Calculated properties

* zinc-blende GaAs (F-43m), Ga on As's site next to S on As's site, charge -1, atom: As with 4 Ga at 2.43 to 2.48 Å, 4.0 Å from the defect: PBEsol ΔSCF on r²SCAN geometries (remark: such values missed their lab check; one k-point can split like atoms by about 0.3 eV) As 3d XPS chemical shift relative to the defect-free host -0.35 eV